First-principles data

Si(110) with adsorbed H covering the rest of the surface, band of the Si-H stretch of SiH bonded to Ge (one mode per cell) at the reacting site after the step SiH3* → SiH* + H2(g) (at two bonded surface atoms (Ge-SiH3 and Ge-H)), 1.3 nm² per periodic cell by DFT (PBEsol) (remark: the product may have lower forms) => harmonic wavenumber 1935 cm-1
wurtzite gallium(III) nitride (P6₃mc, hexagonal), Hᵢ–V_{N} center, charge +2, C3v symmetry, local vibrational mode: the 2nd highest of 2 by PBEsol at r²SCAN's lattice (remark: the H fills the vacancy; may lie within the host's longitudinal optical band) => harmonic wavenumber (72-site cell, one k-point) 728 cm-1
β-Si3N4(0001) with 6.0 NH2 and 6.0 NH per nm², band of the antisymmetric N-H stretch of hydrogen-bonded NH2 bonded to Si (one mode per cell) at the reacting site before the step N-MoCl4* + NH3 → N-MoCl3(NH2)* + HCl (earlier: MoCl5 binds at N-H and loses Cl as HCl; one surface proton had also moved), 1.5 nm² cell by rev-vdW-DF2 (remark: such values missed their lab check in r2SCAN+rVV10) => harmonic wavenumber 3445 cm-1
hydroxylated m-HfO₂(1̄11) with 2.3 terminal and 2.3 bridging OH groups per nm², band of the skeletal bend at C bonded to C and three F (mixed with the skeletal bend at C bonded to C and two O; antisymmetric C-F stretch of CF bonded to C and two F; the 2nd highest in wavenumber of 4 such; one mode per cell) at the reacting site after the step OH* + CF3COOH → O2CCF3* + H2O, 1.3 nm² per periodic cell by DFT (PBEsol) (remark: such values missed their lab check in r2SCAN+rVV10; the product may have lower forms) => harmonic wavenumber 598 cm-1
a-SiO₂ surface at a coverage of 4.1 OH/nm², band of the skeletal bend at Hf bonded to three N and O (mixed with the skeletal bend at N bonded to two C and Hf; torsion of CH3 bonded to N; one mode per cell) at the reacting site after the step O-H* + Hf(NEtMe)4 → O-Hf(NEtMe)3* + HNEtMe, 1.5 nm² per periodic cell by r²SCAN+rVV10 (remark: such values missed their lab check in r2SCAN+rVV10; one small patch, and a learned potential made the glass; the product may have lower forms; less sure, as it couples to atoms that were held) => harmonic wavenumber 317 cm-1, harmonic wavenumber with D in place of H 273 cm-1
hydroxylated α-Al2O3(0001), with 15.3 bridging OH per nm², band of the Hf-O stretch of O bonded to two Al and Hf (mixed with the skeletal bend at Al bonded to six O; Al-O stretch of O bonded to two Al and Hf; one mode per cell) at the reacting site after the step O-HfCl3* + H2O → O-HfCl2(OH)* + HCl (earlier: HfCl4 binds at O-H and loses Cl as HCl), 1.4 nm² cell by rev-vdW-DF2 (remark: such values missed their lab check in r2SCAN+rVV10; the product may have lower forms) => harmonic wavenumber 748 cm-1
4H-SiC (P63mc), Si on C's site next to a vacancy of C, 4H polytype, charge 0, C1 symmetry, local vibrational mode: the highest of 2, in a phonon gap by PBEsol at r²SCAN's lattice (remark: its lab check passed, but had no case like this) => harmonic wavenumber 637 cm-1
Ge(100)-(2×1), with one H on each dimer atom, band of the Ge-H stretch of GeH bonded to three Ge (3 modes per cell) at the reacting site before the step Ge-H* + MoO2Cl2 → Ge-MoO2Cl* + HCl, 1.3 nm² cell by DFT (PBEsol) => harmonic wavenumber (intensity-weighted mean) 1998 cm-1